Calculated properties

crystal; symmetry; theory; result
MnSrBaSe3; Pnma; r2SCAN+rVV10; "mean Bader charge (Ba) 1.43 e; mean Bader charge (Sr) 1.52 e; mean Bader charge (Mn) 1.04 e; mean Bader charge (Se) -1.33 e"
SbP3O9; C222_1; DFT-r2SCAN; "mean Bader charge (Sb) 2.26 e; mean Bader charge (P) 3.88 e; mean Bader charge (O) -1.55 e"
FeMn2Si; Pmmm; DFT-r2SCAN; "mean Bader charge (Mn) 0.32 e; mean Bader charge (Fe) -0.08 e; mean Bader charge (Si) -0.56 e"
GaPdCa; P-62m; DFT-r2SCAN; "mean Bader charge (Ca) 1.35 e; mean Bader charge (Pd) -1.23 e; mean Bader charge (Ga) -0.12 e"
Pt8MgLa3; R3m; DFT-r2SCAN; "mean Bader charge (La) 1.56 e; mean Bader charge (Mg) 1.52 e; mean Bader charge (Pt) -0.78 e"
MgCa5; C2/m; DFT-r2SCAN; mean Bader charge (Mg) -3.44 e
ZrI2Br; Ama2; r2SCAN+rVV10; "mean Bader charge (Zr) 1.73 e; mean Bader charge (I) -0.55 e; mean Bader charge (Br) -0.64 e"
Lu5Mg24; I-43m; DFT-r2SCAN; mean Bader charge (Lu) 0.70 e
USrLi2F8; I-4; r2SCAN+U; "mean Bader charge (Li) 0.92 e; mean Bader charge (Sr) 1.73 e; mean Bader charge (U) 2.92 e; mean Bader charge (F) -0.81 e"
Al2PtRhTi2; P-6m2; DFT-r2SCAN; "mean Bader charge (Ti) 1.25 e; mean Bader charge (Rh) -2.67 e; mean Bader charge (Pt) -2.99 e; mean Bader charge (Al) 1.58 e"
Zn4IrY5; P4/mmm; DFT-r2SCAN; "mean Bader charge (Y) 1.53 e; mean Bader charge (Ir) -2.06 e; mean Bader charge (Zn) -1.40 e"
Mo2FeB2; P4/mbm; DFT-r2SCAN; "mean Bader charge (Mo) 0.76 e; mean Bader charge (Fe) 0.26 e; mean Bader charge (B) -0.89 e"
Pd9V2Hf; P4/mmm; DFT-r2SCAN; "mean Bader charge (Hf) 1.85 e; mean Bader charge (V) 1.26 e; mean Bader charge (Pd) -0.49 e"
C16H14Cl2CuN4S2; P2_1/c; r2SCAN+rVV10; "mean Bader charge (Cu) 1.00 e; mean Bader charge (C) 0.24 e; mean Bader charge (N) -1.29 e; mean Bader charge (H) 0.09 e; mean Bader charge (S) 0.13 e; mean Bader charge (Cl) -0.63 e"
N2H8TiP4O13; P-1; r2SCAN+rVV10; "mean Bader charge (N) -1.17 e; mean Bader charge (H) 0.51 e; mean Bader charge (Ti) 2.46 e; mean Bader charge (P) 3.87 e; mean Bader charge (O) -1.51 e"
Ru5Sc2B4; Pbam; DFT-r2SCAN; "mean Bader charge (Sc) 1.57 e; mean Bader charge (Ru) -0.36 e; mean Bader charge (B) -0.34 e"
Tl2Pb2OsO6; C2/m; DFT-r2SCAN; "mean Bader charge (Tl) 0.75 e; mean Bader charge (Pb) 1.39 e; mean Bader charge (Os) 2.41 e; mean Bader charge (O) -1.11 e"
Pt2PTe2; P6_3/mmc; r2SCAN+rVV10; "mean Bader charge (Pt) -0.31 e; mean Bader charge (P) 0.01 e; mean Bader charge (Te) 0.30 e"
CuAuAl2; Pmm2; DFT-r2SCAN; "mean Bader charge (Cu) -0.96 e; mean Bader charge (Au) -2.07 e; mean Bader charge (Al) 1.52 e"
FeBrCl2; Imma; r2SCAN+U+rVV10; "mean Bader charge (Fe) 1.57 e; mean Bader charge (Br) -0.40 e; mean Bader charge (Cl) -0.58 e"
WGaBaO5; C2/c; r2SCAN+U; "mean Bader charge (Ba) 1.63 e; mean Bader charge (Ga) 1.93 e; mean Bader charge (W) 2.91 e; mean Bader charge (O) -1.29 e"
Zr5Hf; P6/mmm; DFT-r2SCAN; "mean Bader charge (Hf) 0.31 e; mean Bader charge (Zr) -0.06 e"
KLiCeBr6; P-31c; r2SCAN+rVV10; "mean Bader charge (K) 0.86 e; mean Bader charge (Li) 0.91 e; mean Bader charge (Ce) 2.06 e; mean Bader charge (Br) -0.64 e"
Ag2Te3Se4; C2/c; r2SCAN+rVV10; "mean Bader charge (Ag) 0.28 e; mean Bader charge (Te) 0.35 e; mean Bader charge (Se) -0.40 e"